Computed values

Formula	Symmetry	System	Functional	Median vg of heat-carrying phonons along the κ_max direction [km s⁻¹]	Median heat-carrier lifetime in the most thermally conductive direction [ps]
ThTe2I2	C2/m	at 600 K	r2SCAN+rVV10	1.1	8.9